DFT results

Co7Ge [Fm-3m, no. 225] by SevenNet-l3i5 (machine-learned potential) → min. optical phonon freq. at Γ (imag. as negative) 76.34 1/cm
Al4ScY [Pmma, no. 51] by SevenNet-l3i5 (machine-learned potential) → min. optical phonon freq. at Γ (imag. as negative) 109.2 1/cm
SrAlBr6 [Fm-3m] by AM05 → min. optical phonon freq. at Γ (imag. as negative) -29.61 1/cm
Ti2MoCo6Ni3 [R3m] by EAM (force field) → min. optical phonon freq. at Γ (imag. as negative) 81.38 1/cm
monoclinic benzene (C6H6) [P21/c, no. 14], at a pressure of 1.5 GPa by rVV10 → min. optical phonon freq. at Γ (imag. as negative) 53.84 1/cm
AlO8Ta2V [I-4, no. 82] by SevenNet-l3i5 (machine-learned potential) → min. optical phonon freq. at Γ (imag. as negative) -75.63 1/cm
ReS2Se2Sn [P-3m1, no. 164] by rVV10 → min. optical phonon freq. at Γ (imag. as negative) 30.53 1/cm
gray arsenic, biaxially strained by +2.4% in the (0001) plane by PBEsol+D3(BJ) → min. optical phonon freq. at Γ (imag. as negative) 126.8 1/cm
MgPt2 [Pnma, no. 62] by PET-OMat-S (machine-learned potential) → min. optical phonon freq. at Γ (imag. as negative) 58.28 1/cm
BaCuMnTe3 [P21/m, no. 11] by SevenNet-0 (machine-learned potential) → min. optical phonon freq. at Γ (imag. as negative) 23.00 1/cm
MoCuO4 [Cmmm] by MACE-MPA-0 (machine-learned potential) → min. optical phonon freq. at Γ (imag. as negative) -149.3 1/cm
H8NC3Cl [P21/c], +2.4% uniaxial strain along [010] by DFT (r2SCAN) → min. optical phonon freq. at Γ (imag. as negative) 34.84 1/cm, mean clamped-ion dielectric constant 2.433, mean long-wavelength refractive index 1.560
La2Zn3Hg5 [C2] by MACE-MPA-0 (machine-learned potential) → min. optical phonon freq. at Γ (imag. as negative) -26.95 1/cm
BaGdIO6 [P312, no. 149] by SevenNet-0 (machine-learned potential) → min. optical phonon freq. at Γ (imag. as negative) 53.62 1/cm
CdLa2O2PdSb2 [P-4m2, no. 115] by MACE-MPA-0 (machine-learned potential) → min. optical phonon freq. at Γ (imag. as negative) 53.08 1/cm
V3PdCu [I4mm] by PET-OMat-S (machine-learned potential) → min. optical phonon freq. at Γ (imag. as negative) 125.0 1/cm